First-principles data

Ag₄MgCdGe₂Te₈ (P4̄) (temperature: 900, bands: hse06, carriers: holes, doping: 19) was studied in AMSET without the carriers' screening of phonons (r²SCAN's bands fitted to HSE06's, with spin-orbit coupling), where its hole mobility at 900 K (AMSET) equals 29 cm²/(V s), its hole drift mobility along the second-best axis at T = 900 K from AMSET equals 28 cm²/(V s), its POP share of the total hole scattering rate at 900 K (pure crystal) equals 89 %, its intrinsic hole–polar-phonon scattering rate at 900 K equals 82.1 per ps, its μh (p = 10¹⁹ cm⁻³, 900 K, AMSET) equals 24 cm²/(V s) and its hole conductivity σp from AMSET (10¹⁹ holes/cm³, 900 K) equals 39 S/cm.
Li₂Ti₂CoIrSi₂ (I4̄2d) (temperature: 900, bands: hse06, carriers: holes, doping: 19) was studied in AMSET without the carriers' screening of phonons (r²SCAN's bands fitted to HSE06's, with spin-orbit coupling), where its hole mobility at 900 K (AMSET) equals 5 cm²/(V s), its hole drift mobility along the second-best axis at T = 900 K from AMSET equals 6 cm²/(V s), its POP share of the total hole scattering rate at 900 K (pure crystal) equals 96 %, its intrinsic hole–polar-phonon scattering rate at 900 K equals 151.4 per ps, its μh (p = 10¹⁹ cm⁻³, 900 K, AMSET) equals 5 cm²/(V s) and its hole conductivity σp from AMSET (10¹⁹ holes/cm³, 900 K) equals 7 S/cm.
Bi₂SeS₂ (R3̄m) (temperature: 900, carriers: holes, doping: 19) was studied in AMSET, without screening, in r²SCAN with spin-orbit coupling, where its hole mobility at 900 K (AMSET) equals 3 cm²/(V s), its S (AMSET, p = 10¹⁹ cm⁻³, T = 900 K) equals -67 μV K⁻¹ and its AMSET-calculated p-type power factor maximized over carrier concentration at 900 K equals 16.1 μW/(cm K²).
Within AMSET without the carriers' screening of phonons (r²SCAN's bands fitted to HSE06's, with spin-orbit coupling), La3Cu3BiSb3 (R3c) (temperature: 900, bands: hse06, carriers: holes, doping: 19) is found to have a hole mobility at 900 K (AMSET) of 37 cm²/(V s), a hole drift mobility along the second-best axis at T = 900 K from AMSET of 34 cm²/(V s), a POP share of the total hole scattering rate at 900 K (pure crystal) of 94 %, an intrinsic hole–polar-phonon scattering rate at 900 K of 49.5 per ps, a μh (p = 10¹⁹ cm⁻³, 900 K, AMSET) of 35 cm²/(V s) and a hole conductivity σp from AMSET (10¹⁹ holes/cm³, 900 K) of 219 S/cm.